Computed values

Task: estimate the optB88-vdW//rev-vdW-DF2 result for RuHCl(CO)3* → RuCl(CO)3* + H* on the Al-terminated RuAl(100) surface (remark: the same calculation in rev-vdW-DF2 missed its lab check; the barrier may be too low, as DFT didn't follow the whole path).
Answer: intrinsic activation energy of the surface step, from the adsorbed reactant 0.58 eV

Task: estimate the rev-vdW-DF2 result for the elementary step SiH2CH3* + * → SiHCH3* + H* on C54-TiSi2(111) with Si termination (remark: this method missed its lab check).
Answer: intrinsic activation energy of the surface step, from the adsorbed reactant 0.29 eV

Q: What does optB88-vdW//rev-vdW-DF2 give for SiCl2CH3* → SiClCH3* + Cl* on the Si-terminated CoSi2(111) surface (remark: the same calculation in rev-vdW-DF2 missed its lab check)?
A: The intrinsic activation energy of the surface step, from the adsorbed reactant is 0.26 eV.

Q: What does optB88-vdW//rev-vdW-DF2 give for CH2OH* → HCHO* + H* on the Si-terminated Mo3Si(110) surface (remark: the same calculation in rev-vdW-DF2 missed its lab check)?
A: The intrinsic activation energy of the surface step, from the adsorbed reactant is 0.81 eV.